Computed values

Compound & Symmetry & System & Theory & Remark & Formation energy per atom [eV atom⁻¹] \\
\hline
MnVO$_{4}$ & Cmmm & - & rev-vdW-DF2 & doubtful: it includes the strain energy of another functional's geometry & -2.2 \\
BiAlS3 & P3m1 & - & LDA & - & -0.7 \\
W2MoSi6 & C222 & - & LDA & doubtful: it includes the strain energy of another functional's geometry & -0.4 \\
Fe$_{3}$NiB$_{2}$ & Fmm2 & - & PBE & doubtful: it includes the strain energy of another functional's geometry & -0.2 \\
ordered Si$_{0.25}$Ge$_{0.75}$O$_{2}$ & Immm & - & LDA & - & -2.3 \\
HfTiMo2O8 & P2 & - & PBE & - & -2.5 \\
SrCaZn$_{4}$P$_{4}$ & C2/m & - & PET-OMat-S (machine-learned potential) & - & -0.7 \\
monoclinic titanium zinc telluride (TiZnTe4) & P2/m, monoclinic & - & PET-OMAD-S (machine-learned potential) & - & -0.3 \\
BiSbSe3 & Pnma & - & r2SCAN & doubtful: it includes the strain energy of another functional's geometry & -0.3 \\
IrTe2 & C2/m & - & PBEsol & - & -0.3 \\
ZrSnS$_{4}$ & C2/m & two-dimensional crystal, 1-layer slab & LDA & doubtful: it includes the strain energy of another functional's geometry & -1.0 \\
LuScSiGeO$_{7}$ & P1 & - & MACE-MPA-0 (machine-learned potential) & - & -3.1 \\
inverse perovskite Ba$_{3}$PbO & - & - & MACE-MPA-0 (machine-learned potential) & - & -1.4 \\
BiNbTe4 & Pmn21 & - & PET-OMAD-S (machine-learned potential) & - & -0.2 \\
ordered Hf$_{0.25}$Ti$_{0.75}$O$_{2}$ & P3m1 & - & PBEsol & - & -3.0 \\
ScGaInN$_{3}$ & Pm & - & PET-OMat-S (machine-learned potential) & - & -0.5 \\
Al3NPAs & P3m1 & - & PBE & doubtful: it includes the strain energy of another functional's geometry & -0.5 \\
Ti2N2ClBr & Pmm2 & sheet, 1 layer & LDA & - & -1.9 \\
Ba$_{2}$TiVS$_{6}$ & P$\bar{3}$m1 & - & PBE & - & -1.5 \\
RuCuAl$_{4}$ & I422 & - & PBE & - & -0.3 \\
ordered AlSb$_{0.25}$As$_{0.75}$ & P$\bar{4}$3m & - & r2SCAN & - & -0.5 \\
ordered Sn$_{0.2}$Ge$_{0.8}$ & C2/m & - & r2SCAN & - & 0.0 \\
Sn5PbC2Ge4 & C2 & - & PBEsol & - & 0.5 \\
Zr$_{3}$GeO$_{8}$ & I$\bar{4}$2m & - & revPBE & - & -2.9 \\